{"compound": "LuAu₃(100) surface", "space_group": "Pmmn", "system": "9.8 Å thick layer", "method": "r²SCAN+rVV10", "workfunction [eV]": 4.34}
{"compound": "InSiTe₃", "system": "Ga_Si defect in a sheet, substituted fraction x = 1/6", "method": "DFT (PBEsol)", "remark": "doubtful", "workfunction [eV]": 5.28}